DFT results

We ran transition-state theory on optB88-vdW//r²SCAN+rVV10 (no better than guessing on published processes) on the initial uptake of tricarbonyl(trimethylenemethane)ruthenium after the inhibitor acetic acid (100 Pa; a layer with a one-molecule gap in each cell wherever it stays) on disordered RuO2 layer on Ru(0001), with 3.8 OH per nm² (a model of ruthenium's native oxide) versus amorphous SiO2 with 4.1 OH per nm² (precursor at 10 Pa) (remark: r2SCAN+rVV10 missed its lab check on sticking probabilities; first steps on ideal surfaces, not a film's selectivity; one patch of a glass that a learned potential made; the limits are for a further step that takes 1 s or no time; the reference surface relaxed to a lower form; the slab has a lower form; this approach missed its lab check on selectivity; uptake on oxidised Ru is rough) and found that its lower bound of log10 of the oxidized-Ru-to-SiO2 uptake-rate ratio at 150 °C is -0.4 and its upper limit of log10 of the uptake rate on oxidized Ru over that on SiO2 at 150 °C is 2.2.